DFT results

Crystal  System  Method  Remark  Result
reaction IrCp(CO)* → Ir(CO)* + (Cp)* on Ir(100)  -  harmonic transition-state theory on optB88-vdW//rev-vdW-DF2  the same calculation in rev-vdW-DF2 missed its lab check on barriers; an adsorbate's ring lies on the surface, and has nearly left its metal  decadic logarithm of the forward rate coefficient in s⁻¹ at 200 °C 4.2; decadic logarithm of the forward rate coefficient in s⁻¹ at 300 °C 5.8; decadic logarithm of the forward rate coefficient in s⁻¹ at 400 °C 7.0
the reaction Hf(HI)NI3* → HfNI3* + HI* on Hf/N-terminated HfN(100)  -  harmonic transition-state theory on rev-vdW-DF2  this method missed its lab check on barriers; freeing the products takes more than this barrier; only an estimate, as no saddle converged; a reactant or product has no intact minimum  decadic logarithm of the forward rate coefficient in s⁻¹ at 200 °C 9.7; decadic logarithm of the forward rate coefficient in s⁻¹ at 300 °C 10.2; decadic logarithm of the forward rate coefficient in s⁻¹ at 400 °C 10.5
reaction of adsorbed ZrCl4 with adsorbed AlCl2 to adsorbed AlCl3 and adsorbed ZrCl3 on Al-terminated D0₂₃-ZrAl3(110)  -  harmonic transition-state theory on optB88-vdW//rev-vdW-DF2  the same calculation in rev-vdW-DF2 missed its lab check on barriers; close to its periodic image, so may depend on the cell's size  log10 of the forward rate constant in s⁻¹ at 200 °C, per site at unit coverages 6.8; log10 of the forward rate constant in s⁻¹ at 300 °C, per site at unit coverages 7.8; log10 of the forward rate constant in s⁻¹ at 400 °C, per site at unit coverages 8.5; log10 of the backward rate constant in site⁻¹ s⁻¹ at 300 °C and unit coverages 11.6
reaction TiCpCl3* + Si* → TiCpCl2* + SiCl* on Si/Ti-terminated Ti5Si3(0001)  -  harmonic transition-state theory on optB88-vdW//rev-vdW-DF2  the same calculation in rev-vdW-DF2 missed its lab check on barriers; the program warned about an electronic state  log10 of the forward rate constant in s⁻¹ at 200 °C, per site at unit coverages -3.8; log10 of the forward rate constant in s⁻¹ at 300 °C, per site at unit coverages -1.0; log10 of the forward rate constant in s⁻¹ at 400 °C, per site at unit coverages 1.0
ligand dissociation step Mo(cyclo[CCHCHCHCH])(ad) → cyclo[CCHCHCHCH](ad) + Mo(ad) on the Si-terminated (110) facet of Mo5Si3  -  harmonic transition-state theory on r²SCAN+rVV10//rev-vdW-DF2  the same calculation in rev-vdW-DF2 missed its lab check on barriers; a much lower path may exist; DFT didn't follow the whole path  decadic logarithm of the forward rate coefficient in s⁻¹ at 200 °C -18.1; decadic logarithm of the forward rate coefficient in s⁻¹ at 300 °C -12.7; decadic logarithm of the forward rate coefficient in s⁻¹ at 400 °C -8.9; log10 of the backward rate constant in site⁻¹ s⁻¹ at 300 °C and unit coverages 1.8
Ru(CO)5* dissociation to Ru(CO)4* and CO* on the Al-terminated RuAl(100) surface at a precoverage of 16.1 H nm⁻²  surface cell area 1.61 nm²  harmonic transition-state theory on rev-vdW-DF2  this method missed its lab check on clean surfaces' barriers; may be too fast, as any rise to the separated fragments isn't counted  decadic logarithm of the forward rate coefficient in s⁻¹ at 200 °C 7.5; decadic logarithm of the forward rate coefficient in s⁻¹ at 300 °C 8.8; decadic logarithm of the forward rate coefficient in s⁻¹ at 400 °C 9.7
SiCl4* dissociation into SiCl3* and Cl* on Si-terminated NiSi2(111) with 15.6 preadsorbed Ni atoms per nm²  surface cell area 1.15 nm²  harmonic transition-state theory on RPBE//rev-vdW-DF2  DFT didn't follow the whole path; the reactant is unbound in this method, so this means little  decadic logarithm of the forward rate coefficient in s⁻¹ at 200 °C 10.4; decadic logarithm of the forward rate coefficient in s⁻¹ at 300 °C 10.9; decadic logarithm of the forward rate coefficient in s⁻¹ at 400 °C 11.2
reaction AlH(EtCp)* → AlH* + (EtCp)* on Al/Ir-terminated IrAl(110)  -  harmonic transition-state theory on RPBE//rev-vdW-DF2  an adsorbate's ring lies on the surface, and has nearly left its metal  decadic logarithm of the forward rate coefficient in s⁻¹ at 200 °C 10.5; decadic logarithm of the forward rate coefficient in s⁻¹ at 300 °C 11.0; decadic logarithm of the forward rate coefficient in s⁻¹ at 400 °C 11.4